DFT results

Formula & Symmetry & Method & Remark & Formation energy [eV per atom] \\
\hline
HfTiCo2B6 & C2/m & DFT-PBEsol & - & -0.78 \\
Ag2CuSn2 & I4mm & DFT-r2SCAN & - & 0.14 \\
C22H32S4 & P-1 & r2SCAN+D3(BJ)-ATM & - & -0.12 \\
RuIrCo6 & Pmm2 & BEEF-vdW & doubtful: it includes the strain energy of another functional's geometry & 0.12 \\
Ba4PbO5 & I4 & WC & doubtful: it includes the strain energy of another functional's geometry & -2.45 \\
kravtsovite (PdAg2S) & - & DFT-PBEsol & - & -0.15 \\
Hf2CoAl4 & Cm & DFT-PBEsol & - & -0.28 \\
CoPdSn2 & P-3m1 & DFT-PBEsol & - & -0.31 \\
W2SSe3 & Pmm2 & r2SCAN+rVV10 & - & -0.69 \\
Ru2CoPt4Ag & P4/mmm & DFT-HSE06 & doubtful & -0.05 \\
Pt5Ag4 & I4/mmm & PET-OMat-S (machine-learned potential) & - & 0.02 \\
Mn2IrNi3Ga2 & P-4m2 & rev-vdW-DF2 & doubtful: it includes the strain energy of another functional's geometry & -0.28 \\